First-principles data

| crystal | space group | case | method | remark | result |
|---|---|---|---|---|---|
| clean (110)-oriented RuAl surface | - | F atom (bonded to Al and Ru of the surface; one of 3 alike) of reacted hexafluorobutadiene (split into 3 × F (on Al and Ru) and C4F3 (on Al and Ru)), adsorbate coverage of 1.00 per nm² | RPBE ΔSCF on r2SCAN+rVV10 geometries | its lab check passed, but had no case like this; other products may be lower | F 1s binding energy (referenced to the Fermi level, calibrated to one measured line) 684.15 eV |
| gaseous ReI4 | - | name: rhenium tetraiodide | PBE0-D3(BJ)//ωB97X-D3(BJ) | not checked against measurements | VIE 7.54 eV; first adiabatic ionization energy 7.32 eV; adiabatic electron affinity (EA_a) 3.34 eV |
| monoclinic HfO2 | P21/c | As on O's site, on the O site with 3 Hf neighbours at a mean 2.08 Å, net spin 1 μB at charge 0 and 0 μB at charge -1 | r2SCAN + one-dimensional multiphonon theory with HSE06 coupling | one charge is never the lowest (negative U); the host also self-traps holes; from an extrapolated curve; other routes probably dominate; such values missed their lab check badly, and real capture can be far faster | direct multiphonon hole capture cross-section at 300 K, charge state -1 6.1e-24 cm² |
| amorphous 3:1:1 indium-gallium-zinc oxide | - | O atom (bonded to 2 In and 1 Ga; 2.74 Å from the defect) at an O vacancy holding one H (charge +1; as H on metal; the missing O was bonded to 3 In and 1 Ga; nearest metals Ga at 2.0 Å, In at 2.3 Å, In at 2.4 Å, In at 2.5 Å and In at 2.9 Å) | LAK on r2SCAN geometries | such values missed their lab check; a learned potential made the glass | NQCC C_Q for ¹⁷O 3.54 MHz |
| CH<sub>2</sub>CC(O)CCHCHC on Ir(111) | - | - | optB88-vdW//rev-vdW-DF2 | the same calculation in rev-vdW-DF2 missed its lab check | formation energy relative to CH<sub>4</sub>(g), H<sub>2</sub>O(g) and H<sub>2</sub>(g) 7.42 eV |
| a-InGaZnO<sub>4</sub> (cooling rate 3 K/ps) | - | Zn atom (bonded to 5 O; to 4 O without the defect; 2.53 Å from the defect) at interstitial H (charge +1; as a hydroxyl; nearest metals Zn at 2.4 Å, Zn at 2.5 Å, In at 2.6 Å, In at 2.8 Å and Ga at 3.3 Å) | HSE06 on r2SCAN geometries | such values missed their lab check; a learned potential made the glass; the sign means little, as η is near 1 | C_Q (e²qQ/h) of ⁶⁷Zn -5.3 MHz |
| 4H-carborundum | - | Mg replacing C, polytype 4H, site C(k), defect charge +4, Mg relaxed off-site (akin to interstitial + adjacent vacancy), defect density 1e20 cm^-3, scattering by free carriers excluded, direction-averaged | HSE06 (partly with r2SCAN force constants) + T-matrix and Boltzmann transport | the same calculation in r2SCAN missed its lab check on dopants that give free carriers; the defect's scattering is probably a little low; from a small supercell, whose images affect the defect strongly; rough, as an atom is too loosely held to be harmonic | lattice thermal conductivity κ<sub>L</sub> at 300 K including only the force-constant perturbation of the defect 145 W m-1 K-1 |
| reaction RhCl(PF3)2* + Si* → Rh(PF3)2* + SiCl* on Si-terminated MnP-type RhSi(011) (axes b < a < c) | - | - | r2SCAN+rVV10//rev-vdW-DF2 | the same calculation in rev-vdW-DF2 missed its lab check; a lower minimum lies just before the saddle | energy barrier measured from the isolated adsorbed reactants 0.47 eV |
| gaseous SiH3Br⁻ | - | doublet, anion of: bromosilane | ωB97X-D3(BJ) | the ion is at best metastable | shortest Si–H bond length (central atom to ligand) 1.497 angstrom; longest centre–ligand distance r<sub>max</sub>(Si–H) 1.541 angstrom; distance between Si and Br 2.731 angstrom; minimum Br-Si-H angle 92 °; θ<sub>max</sub>(Br–Si–H) 157 °; smallest angle subtended at silicon by two bonded hydrogen atoms 101 ° |
| gaseous COBr | - | name: bromooxocarbon | ωB97M-V//ωB97X-D3(BJ) | - | Br 4p character of the excess-electron orbital in the fragmented anion 96 %; RMS orbital radius r<sub>rms</sub> of the additional electron in the fragmented negative ion 1.4 angstrom |
| clean Mo(110) | - | reaction BuSH → C4H9S* + H* (by C-H scission; BuSH = butanethiol), slab cell with a surface area of 1.12 nm² | r2SCAN+rVV10 | not checked against measurements | reaction energy to the adsorbed products, relative to the separated reactants -2.39 eV |
| amorphous InGaZnO<sub>4</sub> with an amorphous SiO<sub>2</sub> overlayer (model #2) | - | In atom (bonded to 5 O at 2.12 to 2.19 Å and 1 F at 2.36 Å; bonded to the added F; 1.8 Å into the amorphous InGaZnO4 from the interface) at an O vacancy with added 2 F (charge 0; 1.5 Å into the amorphous InGaZnO4 from the interface) in a stack | r2SCAN ΔSCF on HSE06 geometries | atoms' shifts narrowly missed their lab check; one small model of the interface; includes a wider rearrangement of the stack | In 3d BE shift (reference: mean peak position inside the amorphous InGaZnO<sub>4</sub>, defect absent) 0.73 eV |
| gas-phase reaction Pt(EtCp)Me3 → PtMe3 + EtCp | - | - | a collision-limit estimate on ωB97M-V//PBE0-D3(BJ) | not checked against measurements | upper-limit estimate of log10(k<sub>∞</sub> / s⁻¹) at T = 200 °C -12.4; upper-limit estimate of log10(k<sub>∞</sub> / s⁻¹) at T = 300 °C -6.5; upper-limit estimate of log10(k<sub>∞</sub> / s⁻¹) at T = 400 °C -2.4 |
| amorphous 1:4:1 indium-gallium-zinc oxide | - | O atom (bonded to 2 Ga and 1 Zn; 2.87 Å from the defect) at an O vacancy holding one H (charge +1; as H on metal; the missing O was bonded to 3 Ga; nearest metals Ga at 1.8 Å, Ga at 2.3 Å, Ga at 2.8 Å, Ga at 3.0 Å and Ga at 3.1 Å) | LAK on r2SCAN geometries | such values missed their lab check; a learned potential made the glass | NQCC C_Q for ¹⁷O 5.46 MHz |
| α-cristobalite SiO2(101) with 4.9 single silanols per nm², after replacing 3.7 OH per nm² by Cl | - | 1.63 nm² cell | r2SCAN+rVV10 | from a provisional projection | bond-averaged Cl-Si ICOHP for added Cl atoms with Si coordination number 1 -8.18 eV; avg. Cl-Si bond order from ICOBI, added Cl on 1 Si 0.90 |
| interstitial N at the coincidence interface of Al3Sc(111) with N-terminated WC-type TaN(0001) | - | area per solute 0.87 nm², supercell with 1:4 surface cells, rotation angle 0°, in-plane strains in TaN of -1.6% and -1.6% | r²SCAN | not checked against measurements; an idealized interface, with no sites tried inside the TaN; the conductor would break within itself first; the fracture surfaces are metastable | energy to move a solute from an interstitial site in bulk Al<sub>3</sub>Sc to the Al<sub>3</sub>Sc fracture surface (negative if bound) -0.73 eV |
| splitting of adsorbed CO into C and O adatoms on Al/Sc-terminated Al<sub>3</sub>Sc(111) | - | - | rev-vdW-DF2 | not checked against measurements; an adsorbed atom has sunk below the surface | Δ<sub>r</sub>E for separately adsorbed species -2.46 eV |
| β-Si3N4(0001) with 6.0 NH2 and 6.0 NH per nm² | - | N atom (in C4H13N2Si; bonded to 2 C and Si; one of 2 alike) of the adsorbed product of the step N-H* + SiH(NMe2)3 → N-SiH(NMe2)2* + HNMe2, coverage 0.67 per nm² | PBEsol ΔSCF on r2SCAN+rVV10 geometries | not checked against measurements; the product may have lower forms | N 1s CLS (ref.: N bonded to 2 C and Si in SiH(NMe2)3 gas) -1.14 eV |
| bare Ru(0001) | - | reaction Ru(C6H6)(chd) → Ru(chd)* + C6H6* (Ru(C6H6)(chd) = (benzene)(1,3-cyclohexadiene)ruthenium) at a full inhibitor layer of butanethiol (bound by BuSH → C4H9S* + ½ H2; 5.7 per nm²), 1.57 nm² cell, gas at 10 Pa | transition-state theory on r2SCAN+rVV10 | not checked against measurements; a surface atom is drawn up, over an unknown barrier; from a constrained structure, not a true saddle; the top may be a constrained point on the way into the layer; with estimated vibrations | log10 A (s⁻¹), reaction from the adsorbed state, 250 °C 12.9; common logarithm of the forward reaction rate coefficient (per second, from the adsorbed state) at 250 °C -56.1 |
| dissociation of adsorbed CH<sub>2</sub>CNCH<sub>2</sub> into adsorbed CH<sub>2</sub>NC and CH<sub>2</sub> on the Si-terminated CoSi<sub>2</sub>(111) surface | - | - | rev-vdW-DF2 | not checked against measurements | Δ<sub>r</sub>E for separately adsorbed species 0.19 eV |
| gaseous In(NMe3) | - | name: (trimethylamine)indium | B2GP-PLYP-D3(BJ)//ωB97X-D3(BJ) | not checked against measurements; more diffuse functions might bind the anion more; the ion is at best metastable; a dipole-bound anion wouldn't show in this basis | adiabatic electron affinity (EA_a) -0.02 eV |
| wurtzite AlN | P63mc | B migration by the interstitial mechanism, path: the lowest for long-range travel within one plane, charge +3 | r²SCAN | not checked against measurements | E<sub>m</sub>(ΔV/V<sub>0</sub> = -1.5%, hydrostatic strain) 1.144 eV; E<sub>m</sub>(ΔV/V<sub>0</sub> = +1.5%, hydrostatic strain) 1.090 eV; diffusion barrier at -2% equibiaxial strain in the (001) plane 1.357 eV; diffusion barrier at +2% equibiaxial strain in the (001) plane 0.949 eV; activation energy for migration in the most favorable orientation, uniaxially stressed along [100] to -1% strain 1.102 eV; activation energy for migration in the most favorable orientation, uniaxially stressed along [100] to +1% strain 1.050 eV |
| non-polar orthorhombic (Pbcn) HfO2 with Ga on 18.8% of the cation sites and compensating vacancies on 4.69% of the O sites | - | stress-free, one quasi-random Hf26Ga6O61 cell | PBEsol | not checked against measurements | smallest pseudocubic lattice constant 4.870 angstrom; intermediate edge length of the pseudocubic cell 5.156 angstrom; longest pseudocubic axis 5.661 angstrom |
| amorphous gallium-zinc oxide (2:1 Ga:Zn) | - | O atom (bonded to 3 Ga at 1.83 to 1.89 Å), non-defective cell, melt-quench realization 2 | HSE06 on r2SCAN geometries | such values missed their lab check; a learned potential made the glass | NQCC C_Q for ¹⁷O 5.38 MHz |
| clean Ge(100)-p(2×2) with buckled dimers | - | F atom (bonded to Ge of the surface; F-surface Ge 1.77 Å) of reacted XeF2 (split into Xe (with no bond to the surface) and 2 × F (on Ge)), adsorbate coverage of 0.78 per nm² | r2SCAN ΔSCF on r2SCAN+rVV10 geometries | its lab check passed, but had no case like this; other products may be lower | F 1s core ionization energy (relative to the vacuum level of the surface with no adsorbate, calibrated using one experimental peak) 688.48 eV |
| gaseous NbMe⁺ | - | quartet, cation of: methylniobium | ωB97X-D3(BJ) | - | vibrational zero-point energy 0.877 eV; lowest vibrational frequency in the harmonic approximation 232 cm^-1; maximum harmonic vibrational wavenumber 3188 cm^-1 |
| clean W(110) | - | reaction HfCl4 → HfCl3* + Cl* at a full inhibitor layer of (dimethylamino)trimethylsilane (bound by SiMe3(NMe2) → SiC5H14N* + ½ H2; 2.0 per nm²), slab cell with a surface area of 1.48 nm² | r2SCAN+rVV10 | the inhibitors move aside, over an unknown barrier | reacting Hf···Cl separation at the transition state 2.69 angstrom; reacting Cl···W separation at the transition state 3.00 angstrom |
| aluminum(III) oxide (Al<sub>2</sub>O<sub>3</sub>) | - | knocked-on oxygen atom, corundum lattice, primary knock-on atom with 4 bonds to Al, 190-atom simulation cell at 0 K, initial velocity along [-0.77 -0.23 1 0.05], 53° off the direction of a bond partner, impact parameter 0.6 Å for the O atom 2.5 Å ahead, one run at a recoil energy of 24.8 eV | RPBE on r2SCAN geometries | not checked against measurements | stored energy of the relaxed damage 10.91 eV |
| gaseous FeCp(NH2)⁺ | - | quartet, cation of: amido(cyclopentadienyl)iron | ωB97X-D3(BJ) | a structure keeps a stray imaginary mode | charge on the Fe atom from Hirshfeld population analysis (HPA) 0.49 e; total Hirshfeld charge of the cyclopentadienyl group 0.40 e; amido ligand charge (Hirshfeld) 0.10 e; Hirshfeld atomic spin population of iron 3.12; Hirshfeld spin population of the cyclopentadienyl (Cp) group 0.09; Hirshfeld spin on NH2 -0.20 |
| loss of NH<sub>2</sub> from CoCl(NH<sub>2</sub>) to give CoCl in the gas phase | - | - | ωB97M-V//ωB97X-D3(BJ) | not checked against measurements | bond dissociation energy D_0 3.28 eV |
| initially bare (100)-oriented MgO after a surface uptake of 8.5 × 10¹⁴ HF/cm² | - | reaction HF(g) → HF(surface, split or whole), A = 1.41 nm² per surface cell | r2SCAN+rVV10 | not checked against measurements; a rebuilt layer, which a real surface needn't reach | average ΔE of reaction over the coverage range from zero to the present coverage -1.88 eV; average reaction energy from 5.7 per nm² to this coverage -1.69 eV |
| 1T-PtSe<sub>2</sub> (monolayer, free-standing), defect: Se adatom | - | - | r2SCAN+rVV10 | depends on the cell's size; not checked against measurements | neutral defect formation energy relative to bulk Se 0.73 eV; zero-charge formation energy in Pt-rich growth conditions 1.26 eV; zero-charge formation energy in Se-rich growth conditions 0.73 eV |